1. AuPdBa<sub>4</sub> in #15, (001) facet, 12.7 Å thick film: r2SCAN+rVV10 surface energy 0.42 J/m²
2. WZn<sub>2</sub>O<sub>4</sub> in #15: PET-MAD-S 1.6 (machine-learned potential) lowest optical phonon at the zone centre (negative if imaginary) 70.64 cm⁻¹
3. Mg3RhPt2 in P-3m1, (10-10) surface, 3.8 Å film: r2SCAN+SOC work function 3.48 eV
4. Ca<sub>2</sub>Sb<sub>2</sub>O<sub>2</sub>Se<sub>3</sub> in #12: r2SCAN electron effective mass 0.31 electron masses